DFT results

| Compound | Space group | System | Theory | Remark | Result |
|---|---|---|---|---|---|
| EuHCl | P4/nmm | La_Eu, 1 in 8 | M06-SX | - | calculated largest spacing between adjacent energy levels near the Fermi level 1.643 eV; calculated electronic gap between occupied and empty levels 0.000 eV |
| In₄La₅Sr | P4/mmm | (110) slab, 5.5 Å film | r²SCAN | - | specific surface energy 0.7 J/m² |
| Pt₂SnTiSe₈ | Cm | two-dimensional structure, 2 layers | HSE06+D3 | - | calculated electronic band gap 1.1 eV |
| TaRu2Ge | - | (100) film, about 8 Å thick (on the ordered crystal's own axes), with Os for the outermost Ru | r²SCAN | - | workfunction 4.6 eV |
| ordered Ge₀.₇₅Si₀.₂₅O₂ | C2 | neutral Oᵢ, 24-atom cell | r²SCAN | - | displacement d_max of the most displaced host atom 0.666 angstrom |
| Ga₃In₂As₄Sb | I-4m2 | (100) slab, 8.4 Å film | r²SCAN | - | calculated electronic band gap 0.8 eV |
| AuAl7 | Fm-3m | neutral Au vacancy, 64-atom cell | r²SCAN | - | mean outward displacement of first-shell atoms from the defect site -0.038 angstrom; displacement d_max of the most displaced host atom 0.038 angstrom |
| IrBa₂O₄ | P4/mmm | neutral V_Ba, 28-atom cell, from the pure elements | DFT-LDA | not the ground state; doubtful: it includes the strain energy of another functional's geometry | formation energy 6.5 eV |